Simulation summary

According to r2SCAN-D4/SMD//B3LYP-D4, the aqueous cleavage of the Si-O bond of Si(CH2SiH3)(OH)2-OSiH3 (a cluster model of a low-k film or a silane's monolayer) by H3PO4 (3 further explicit waters, etchant at 1 mol/L, associative path) (remark: this method missed its lab check) has a G(product complex) − G(separated reactants) at 25 °C of 13.3 kJ mol⁻¹.
According to PBE0-D3(BJ)/SMD//B3LYP-D4, the aqueous cleavage of the Ti-O bond of Ti(OH)3-OTi(OH)3 (a cluster model of TiO2) by NH3 (3 further explicit waters, etchant at 1 mol/L, a path on which the metal first binds the new group) (remark: this method missed its lab check; includes the metal's uptake of water; the metal may hold too few waters; forms with a further bridge, which can be much lower, were left out) has a G(product complex) − G(separated reactants) at 25 °C of 33.6 kJ mol⁻¹.
According to LC-ωPBE-D3(BJ)/SMD//B3LYP-D4, the cleavage of the Ga–Sb bond by HCl in water for the GaCl2(H2O)-SbH2 cluster model of GaSb (3 further explicit waters, etchant at 1 mol/L, its parts already together, a path on which the metal first binds the new group) (remark: this method missed its lab check; includes the metal's uptake of water; the metal may hold too few waters) has a G(product complex) − G(separated reactants) at 25 °C of -26.9 kJ mol⁻¹.
According to LC-ωPBE-D3(BJ)/SMD//B3LYP-D4, the aqueous cleavage of the Ge-O bond of GeF3-OSiH3 (a cluster model of SiGe's oxide) by HF2⁻ (3 further explicit waters, etchant at 1 mol/L, associative path) (remark: this method missed its lab check) has a G(product complex) − G(separated reactants) at 25 °C of -79.9 kJ mol⁻¹.